- monoclinic Cd6S3Se2Te (#8), -0.5% [001] uniaxial strain: PBEsol energy relative to the unstrained structure 0.106 meV/atom, uniaxial stress (tension positive) -0.193 GPa
- cubic CuNi4GaSe8 (#216), -1.5% (110) biaxial strain: MACE-MPA-0 (machine-learned potential) energy relative to the unstrained structure 3.214 meV/atom, avg. in-plane stress (+ = tension) -1.810 GPa
- monoclinic MgCu2TiO4 (#12), +2% (100) biaxial strain: PBE energy relative to the unstrained structure 5.384 meV/atom, avg. in-plane stress (+ = tension) 3.853 GPa
- trigonal ordered Si0.5Ge0.25Sn0.25 (#156), +2% (0001) biaxial strain: GFN1-xTB (tight binding) energy relative to the unstrained structure 7.698 meV/atom, avg. in-plane stress (+ = tension) 2.383 GPa
- monoclinic MnFe4Co3 (#6), -1.5% uniaxial deformation along [001], cell otherwise fixed: MEAM (force field) energy relative to the unstrained structure -1.975 meV/atom, uniaxial stress (tension positive) -4.576 GPa
- rhombohedral BiSbSe2Te (#160), +1% [1-100] uniaxial strain: PBE+D3(BJ) energy relative to the unstrained structure 0.529 meV/atom, uniaxial stress (tension positive) 0.595 GPa
- W7Mo (P-4m2), +0.8% uniaxial strain along [001]: GFN1-xTB (tight binding) energy relative to the unstrained structure 1.855 meV/atom, uniaxial stress (tension positive) 3.946 GPa
- trigonal CoCu (#156), +1% (0001) biaxial strain: PET-OMat-S (machine-learned potential) energy relative to the unstrained structure 2.406 meV/atom, avg. in-plane stress (+ = tension) 3.304 GPa
- tetragonal Pt6PbSb (#123), -0.75% [110] uniaxial strain: PET-OMat-S (machine-learned potential) energy relative to the unstrained structure 0.197 meV/atom, uniaxial stress (tension positive) -0.552 GPa
- trigonal ordered In0.5Ga0.5Sb (#156), -3% (10-10) biaxial strain: PBEsol energy relative to the unstrained structure 17.00 meV/atom, avg. in-plane stress (+ = tension) -2.822 GPa
- calcite-type MnCO3, +2% biaxial strain in (10-10), no Poisson relaxation: r²SCAN (remark: doubtful) energy relative to the unstrained structure 5.252 meV/atom
- CuNbO3 (R-3c), -1% biaxial strain in the (0001) plane: PBE energy relative to the unstrained structure 2.620 meV/atom